Crystal  Space group  Method  Result
hexagonal Ti<sub>2</sub>Ta  P6/mmm  DFT-r2SCAN  theoretical band gap 0.00 eV
MnFe2Co  P4/mmm  DFT-r2SCAN  formation enthalpy -0.07 eV/atom